With harmonic transition-state theory on RPBE//rev-vdW-DF2, we obtain for Cl loss from SiH2Cl2* to form SiH2Cl* and Cl* on the Si-terminated (111) facet of C54-type TiSi2 already bearing 8.8 Br adatoms per nm² (1.36 nm² cell) (remark: the surface itself rearranges; an adsorbed state may be short-lived; the layer has a lower arrangement that the search missed; counts from the reactant's rearranged layer; the top may be too high, as its layer is in a higher form than the reactant's; the search may have missed a lower arrangement of the layer; may include a further rebuilding of the surface; the layer is metastable; only an estimate, as no saddle converged) a log10 of the backward rate constant in s⁻¹ (300 °C, per site at unit coverages) of -9.2.